{"formula": "PbRb2SeS", "sg": "P21/m", "xc": "hybrid DFT (HSE06)", "calculated min. direct gap [eV]": 2.01, "calculated band gap with SOC [eV]": 1.59, "calculated SOC-corrected minimum direct gap [eV]": 1.85}
{"formula": "KRbGeSeS2", "sg": "C2/m", "xc": "r2SCAN+rVV10", "nearest-neighbour Ge–S distance [Å]": 2.15, "nearest-neighbour Ge–Se distance [Å]": 2.30, "nearest-neighbour K–S distance [Å]": 3.19, "nearest-neighbour Rb–S distance [Å]": 3.36}
{"formula": "C24H12B2N4O4", "sg": "P-1", "xc": "r2SCAN+rVV10", "avg. Bader charge (C) [e]": 0.26, "avg. Bader charge (H) [e]": 0.09, "avg. Bader charge (B) [e]": 1.54, "avg. Bader charge (O) [e]": -1.36, "avg. Bader charge (N) [e]": -1.23}
{"formula": "AgTe2Se3", "sg": "I4/mmm", "xc": "r2SCAN+rVV10", "imaginary dielectric function ε2 (interband only) at 0.5 eV": 153, "imaginary dielectric function ε2 (interband only) at 0.75 eV": 103, "imaginary dielectric function ε2 (interband only) at 1 eV": 37, "imaginary dielectric function ε2 (interband only) at 1.25 eV": 22, "imaginary dielectric function ε2 (interband only) at 1.5 eV": 13, "imaginary dielectric function ε2 (interband only) at 2 eV": 8.3}